Calculated properties

Within PET-OMAD-S (machine-learned potential), a nanosheet of Hf2TiSe3Te3 (biaxially strained in plane by +1.5%) is found to have an energy relative to the unstrained cell of 3.224 meV/atom and a mean in-plane stress, positive in tension of 0.843 N/m.
Within DFT (PBE), Lu2CoIn3 [P63/mmc] (alternating spin-up and spin-down (0001) planes) (remark: doubtful: it includes the strain energy of another functional's geometry) is found to have an energy relative to the ferromagnetic start of 0.64 meV per Co atom.